DFT results

Calculations on a Ti atom (bonded to 4 N, and to Ge of the surface) of intact adsorbed Ti(NMe2)4 on clean Ge(100)-p(2×2) surface with asymmetric dimers (adsorbate coverage of 0.78 per nm²) with PBEsol ΔSCF on r²SCAN+rVV10 geometries (remark: its lab check passed, but had no case like this; its calibration, in a metal, may not carry over; less sure, as electrons probably drifted into a level that the hole pulls down; less sure for a transition metal in a compound) yield a binding energy E_b of the titanium 2p3/2 level with respect to the vacuum level of the surface without adsorbates (calibrated to one measured line) of 460.25 eV.

Calculations on a surface Ti atom (bonded to 2 H and 9 Ti, and to 2 C of the adsorbate; 0.5 Å above the adsorbate-free surface's top heavy atom) beside reacted SiMe3(NHSiMe3) (split into C6H12NSi2 (on Ti) and 7 × H (on Ti)) on bare (0001)-oriented titanium surface (adsorbate coverage of 0.84 per nm²) with r²SCAN ΔSCF on r²SCAN+rVV10 geometries (remark: its lab check passed, but had no case like this; other products may be lower) yield a Ti 2p3/2 binding energy (referenced to the Fermi level, calibrated to one measured line) of 454.06 eV, a ΔE_B(Ti 2p3/2) relative to the substrate line of 0.34 eV, an initial-state part of BE(Ti 2p3/2) − BE(substrate Ti 2p3/2) of 0.30 eV and a ΔBE_final(Ti 2p3/2) vs. substrate peak of 0.04 eV.

With PBEsol ΔSCF on r²SCAN+rVV10 geometries, we obtain for a Ti atom (bonded to 4 Cl, and to O of the surface) of intact adsorbed TiCl4 on fluorinated monoclinic HfO2(001), with 7.6 bridging F per nm² (coverage 0.95 per nm²) (remark: its lab check passed, but had no case like this; one of several forms of this termination; the surface is metastable, as it has a lower form; its calibration, in a metal, may not carry over; less sure, as electrons probably drifted into a level that the hole pulls down; less sure for a transition metal in a compound) a binding energy E_b of the titanium 2p3/2 level with respect to the vacuum level of the surface without adsorbates (calibrated to one measured line) of 463.54 eV.

With HSE06 ΔSCF on r²SCAN+rVV10 geometries, we obtain for a surface Ti atom (bonded to 5 O, and to O of the adsorbate; 0.7 Å below the adsorbate-free surface's top heavy atom) beside intact adsorbed EtCOOH on bare anatase TiO2(101) (coverage 0.86 per nm²) (remark: its calibration, in a metal, may not carry over; less sure for a transition metal in a compound) a binding energy E_b of the titanium 2p3/2 level with respect to the vacuum level of the surface without adsorbates (calibrated to one measured line) of 463.82 eV.

Calculations on a Ti atom (in I3Ti; bonded to 3 I, and to 4 Rh of the surface) of reacted TiI4 (split into I3Ti (on Rh) and I (on Rh)) on bare (111)-oriented rhodium surface (adsorbate coverage of 1.01 per nm²) with PBEsol ΔSCF on r²SCAN+rVV10 geometries (remark: its lab check passed, but had no case like this; its calibration, in a metal, may not carry over; other products may be lower; less sure for a transition metal in a compound) yield a Ti 2p3/2 binding energy (referenced to the Fermi level, calibrated to one measured line) of 454.36 eV.

With r²SCAN ΔSCF, we obtain for a Ti atom (bonded to 3 N at 2.08 to 2.09 Å and 2 O at 2.17 to 2.28 Å; 3.3 Å from the defect's centre; in the electrode's outer plane that the polarization points towards) at H on O's site (1.9 Å into the orthorhombic Hf0.5Zr0.5O2 from the electrode's outer plane that the polarization points towards) in a stack of o-phase Hf0.5Zr0.5O2 MIM stack (TiN(111) electrodes, O excess of 5.6 atoms nm⁻²) (remark: atoms' shifts narrowly missed their lab check; one small model of the interface; the oxide has a head-to-head domain wall) a Ti 2p3/2 BE (vs. E_F, calibrated to one measured line) of 454.72 eV and a Ti 2p XPS chemical shift from the mean line of the electrode interior in the defect-free stack of -0.43 eV.

Calculations on a Ti atom (bonded to 4 O, and to N of the surface) of intact adsorbed Ti(OMe)4 on Si3N4(0001) (β phase, NH2: 6.0 nm⁻², NH: 6.0 nm⁻²) (adsorbate coverage of 0.67 per nm²) with HSE06 ΔSCF on r²SCAN+rVV10 geometries (remark: its lab check passed, but had no case like this; its calibration, in a metal, may not carry over; less sure, as electrons probably drifted into a level that the hole pulls down; less sure for a transition metal in a compound) yield a binding energy E_b of the titanium 2p3/2 level with respect to the vacuum level of the surface without adsorbates (calibrated to one measured line) of 461.53 eV.

Calculations on a Ti atom (bonded to 4 O, and to O of the surface) of intact adsorbed Ti(OEt)4 on hydroxylated alpha-phase Al2O3 (0001) with 15.3 × 10¹⁴ bridging OH groups per cm² (adsorbate coverage of 0.73 per nm²) with PBEsol ΔSCF on r²SCAN+rVV10 geometries (remark: its lab check passed, but had no case like this; its calibration, in a metal, may not carry over; less sure, as electrons probably drifted into a level that the hole pulls down; less sure for a transition metal in a compound) yield a binding energy E_b of the titanium 2p3/2 level with respect to the vacuum level of the surface without adsorbates (calibrated to one measured line) of 461.75 eV.